Calculated properties

When rhombohedral Ga4Co2Mn in R-3m, No. 166 is calculated with r2SCAN, from the Fermi surface, the average plasma frequency ωp is 4.13 eV.